PBEsol predicts that Co4Ni3Cu3 (space group P3m1, #156) has a cell parameter a of 2.466 Å and a unit-cell parameter c of 20.28 Å.

PET-MAD-S 1.6+D3(BJ) (machine-learned potential) gives HfSe2 (space group R-3m, #166) a modulus of rigidity (Hill average) of 19.69 GPa, a Young's modulus (Voigt–Reuss–Hill average) of 49.45 GPa, a c11 of 116.5 GPa, a c12 of 23.60 GPa, a c13 of 8.92 GPa and a c33 of 37.33 GPa.